Calculated properties

1. monoclinic ZnGaInO4 (space group No. 10), N_{O}-W_{In} complex, alloy with ordered site occupancy: hybrid DFT (HSE06) (remark: N_O–W_In(+7) has rearranged away from the named sites; N_O–W_In(+7) may not be converged) metastable trap level E_t − E_v (+7/+6) 0.72 eV, metastable trap depth E_c − E_t (+7/+6) 2.26 eV